Calculated properties

r2SCAN gives AlLiNa$_{2}$As$_{2}$ [Cmce, No. 64] an electron mass (along c) of 0.29 m_e, an electron mass (along a) of 0.38 m_e and an electron mass (along b) of 1.1 m_e. r2SCAN+rVV10 gives C$_{12}$H$_{12}$Cl$_{2}$N$_{4}$O$_{4}$Pd [Cc, No. 9] an electron mass (along b) of 2.1 m_e, an electron mass (along a) of 3.0 m_e and an electron mass (normal to the ab plane) of 11 m_e. r2SCAN predicts that MoNb$_{12}$O$_{33}$ [P1, No. 1] has an electron mass (along a) of 0.43 m_e, an electron mass (at 12° from c) of 1.8 m_e and an electron mass (at 10° from the normal to the ac plane) of 3.1 m_e. r2SCAN gives ZnKSF [P6$_{3}$mc, No. 186] an electron mass (in the ab plane) of 0.23 m_e and an electron mass (along c) of 0.71 m_e.